Simulation summary

[r2SCAN with the gap of HSE06, with independent particles] lead molybdenum oxide Pb3MoO6 in Cmc21, orthorhombic: optical constant k of the film at 193 nm = 1.29, thin-film refractive index (n) at λ = 193 nm = 2.33
[r2SCAN, with independent particles] 4H-InN in P63mc: optical constant k of the film at 193 nm = 1.12, thin-film refractive index (n) at λ = 193 nm = 2.14
[r2SCAN, with independent particles] iron tantalum oxide Fe7TaO12 in C2/m, monoclinic: optical constant k of the film at 193 nm = 1.11, thin-film refractive index (n) at λ = 193 nm = 1.75
[r2SCAN with the gap of HSE06, with independent particles] KNaGdScS4 in P21/c, monoclinic: optical constant k of the film at 193 nm = 1.21, thin-film refractive index (n) at λ = 193 nm = 2.15